Computed values

Ca4AuZn [P4/mmm] by optB88-vdW → density of states within about 0.2 eV of the Fermi energy 0.904 states/eV per atom
LuRbSe₂ [R3̄m, rhombohedral] by r2SCANh → calculated energy gap 2.84 eV
Zn₂Cu₂La [I4/mmm, tetragonal] by AM05 → density of states within about 0.2 eV of the Fermi energy 0.660 states/eV per atom
Au₄ScZr₃ [I4mm, tetragonal] by r2SCAN+SOC → V/N 19.8 Å^3/atom